PBE+D3(BJ) predicts that Zr₃S₂Se₄ (space group No. 164) has a formation enthalpy of -1.4 eV atom⁻¹. GGA-PBEsol predicts that Pb2TiZrO6 (space group Fm-3m) (remark: doubtful: it includes the strain energy of another functional's geometry) has a formation enthalpy of -2.4 eV atom⁻¹. LAK predicts that Cd₅S₄Te (space group No. 166) (remark: doubtful: it includes the strain energy of another functional's geometry) has a formation enthalpy of -0.6 eV atom⁻¹. GGA-PBE predicts that NbMoCN (space group No. 160) has a formation enthalpy of -0.5 eV atom⁻¹. AM05 predicts that Ta₂TiC₃ (space group No. 139) (remark: doubtful: it includes the strain energy of another functional's geometry) has a formation enthalpy of -0.8 eV atom⁻¹. r²SCAN+rVV10 predicts that α-Hg₂MoO₄ has a formation enthalpy of -1.4 eV atom⁻¹. RPBE gives TaVN₂ (space group No. 187) (remark: doubtful: it includes the strain energy of another functional's geometry) a formation enthalpy of -0.9 eV atom⁻¹. LAK gives Sr3NbHf2O9 (space group P4/mmm) (remark: doubtful: it includes the strain energy of another functional's geometry) a formation enthalpy of -3.5 eV atom⁻¹. DFT-LDA predicts that WCu (space group Pmma) (remark: doubtful: it includes the strain energy of another functional's geometry) has a formation enthalpy of 0.3 eV atom⁻¹. r²SCAN gives Ti₂NiAl₃ (space group No. 25) (remark: doubtful: it includes the strain energy of another functional's geometry) a formation enthalpy of -0.4 eV atom⁻¹. SCAN gives NaAlHf₂O₆ (space group No. 123) (remark: doubtful: it includes the strain energy of another functional's geometry) a formation enthalpy of -2.7 eV atom⁻¹. GGA-PBEsol gives MnCoIn (space group F-43m) a formation enthalpy of 0.8 eV atom⁻¹. r²SCAN gives HfSiO₄ (space group No. 3) a formation enthalpy of -3.3 eV atom⁻¹. In the lab, HfSiO4 (hafnon (zircon structure), I41/amd) shows a formation enthalpy of -2050.6 kJ/mol (298 K, drop solution calorimetry). PET-MAD-S 1.6 (machine-learned potential) gives SnSi₄C₃Ge₂ (space group No. 156) a formation enthalpy of 0.4 eV atom⁻¹. PET-MAD-S 1.6 (machine-learned potential) predicts that an ultrathin sheet of HfSeTe has a formation enthalpy of -1.1 eV atom⁻¹. r²SCAN gives MoReSe₄ (space group No. 187) (remark: doubtful: it includes the strain energy of another functional's geometry) a formation enthalpy of -0.4 eV atom⁻¹.